According to DFT (r2SCAN), TaY on an a-HfO2 substrate (remark: a learned potential made the glass; this method failed a lab check: effective work function on HfO₂) has an effective work function (EWF) of 3.308 eV. According to DFT (r2SCAN), the ScIr–InP (100) interface has an interfacial energy γ of 0.25 J m-2.